Q: What does PBE0-D3(BJ)/SMD//B3LYP-D4 give for the aqueous reaction HBr + AlCl2(NH2)(H2O) → NH3 + AlBrCl2(H2O) (undissociated molecules at 1 mol/L in pure water, no explicit solvent) (remark: checked against only a few measurements)?
A: The Gibbs energy of reaction at 25 °C is 6.6 kJ/mol.

Q: What does DLPNO-CCSD(T)/CBS//B3LYP-D4 plus ωB97M-V/SMD solvation give for the aq. reaction producing SiF(CH3)2(CH2Cl) + SiH3(OH) from Si(CH3)2(CH2Cl)(OSiH3) + HF (purely implicit solvation in pure water, undissociated molecules at 1 M) (remark: checked against only a few measurements; the continuum hydrates HF too weakly)?
A: The Gibbs energy of reaction at 25 °C is -28.6 kJ/mol.